Q: What does r2SCAN ΔSCF on r2SCAN+rVV10 geometries give for a surface Ti atom (bonded to H and 8 Si; level with the adsorbate-free surface's top heavy atom) beside reacted Ta(NtBu)(NEt2)3 (split into C12H29N3Ta (on Si and Ti) and C4H10N (on Si and Ti)) on bare C54-TiSi2(001) (coverage 0.64 per nm²) (remark: its lab check passed, but had no case like this; the thin slab distorts; the surface is metastable, as it has a lower form; its calibration, in a metal, may not carry over; other products may be lower)?
A: The Ti 2p3/2 core-electron binding energy (CEBE) from EF on a scale anchored to one measured line is 453.80 eV.

Q: What does r2SCAN ΔSCF on r2SCAN+rVV10 geometries give for a surface Ti atom (bonded to 5 N, and to O of the adsorbate; 0.2 Å above the adsorbate-free surface's top heavy atom) beside intact adsorbed OH on clean (100)-oriented TiN surface (coverage 0.86 per nm²) (remark: its lab check passed, but had no case like this; its calibration, in a metal, may not carry over)?
A: The Ti 2p3/2 core-electron binding energy (CEBE) from EF on a scale anchored to one measured line is 455.58 eV.

Task: estimate the r2SCAN ΔSCF on r2SCAN+rVV10 geometries result for a surface Ti atom (bonded to 5 O, and to N of the adsorbate; 1.1 Å below the adsorbate-free surface's top heavy atom) beside the adsorbed product of the step Hf(NMe2)4 → Hf(NMe2)3* + NMe2* on bare (110) surface of rutile TiO2 (coverage 0.87 per nm²) (remark: its lab check passed, but had no case like this; its calibration, in a metal, may not carry over; the product may have lower forms; less sure, as electrons probably drifted into a level that the hole pulls down; less sure for a transition metal in a compound).
Answer: EB(Ti 2p3/2) (adsorbate-free surface E_vac = 0, calibrated to one experimental line) 463.70 eV